DFT results

Mn2FeCoAl8 intermetallic (I4/mmm) was studied in HISS, where its N(E) within ~0.4 eV of EF equals 0.145 states/eV per atom, its spin polarization near the Fermi level equals -48.12 % and its max. atomic spin moment ms equals 1.597 μ_B.
CaCuPtSi2 (calcium copper platinum silicide) (I-4m2) was studied in HSE, where its formation energy from the elements equals -0.7 eV/atom.
Cu3Au-type Mn3Ge (biaxially strained by -2% in the (001) plane) was studied in HSEsol (remark: doubtful), where its average volume per atom equals 16 A^3/atom.
Zr2NbC (zirconium niobium carbide) (P-6m2) was studied in SevenNet-0 (machine-learned potential), where its bulk modulus B0 equals 120 GPa.
Within PET-MAD-S 1.6 (machine-learned potential), BaZnSi2N4 (I-4) is found to have a wavenumber of the lowest-lying optical phonon at the Brillouin zone centre (negative if imaginary) of -52.14 cm^-1.
YZrInGa intermetallic (P4mm) was studied in SevenNet-l3i5 (machine-learned potential), where its formation energy from the elements equals -0.5 eV/atom.
Within LC-ωPBE, rock-salt BaO (Fm-3m) is found to have an average volume per atom of 21 A^3/atom.
Within HSE, wolframite InTaO4 (P2/c) (+1% biaxial strain in the (001) plane, other dimensions held) is found to have a calculated lowest direct bandgap of 5.437 eV, an elastic strain energy of 3.137 meV per atom and an average in-plane stress (tensile positive) of 4.070 GPa.